Computed values

We ran r²SCAN on Fe3Co3Si2 (P-4m2, No. 115) and found that its cell volume per atom is 11 Å3/atom.

We ran GGA-PBEsol on Ra3Pr4O9 (R3) and found that its E_f is -2.9 eV/atom.

We ran the learned potential PET-MAD, at its own relaxed structure and not DFT's on Li10Pd3Si2 (Cm, No. 8) and found that its average atomic volume at the MLIP-relaxed geometry is 14.32 Å3/atom, its E_form (relaxed and evaluated with an ML potential) is -0.381 eV/atom and its energy above the convex hull after relaxation with a machine-learned potential alone is 16 meV/atom.

When SrPd2Hg (P63/mmc) (no spin) is calculated with r²SCAN, the E_f is -0.6 eV/atom.